PBEsol run on BaMnZn2 in P4/mmm, ferromagnetic finished: enthalpy of formation = 0.2 eV/atom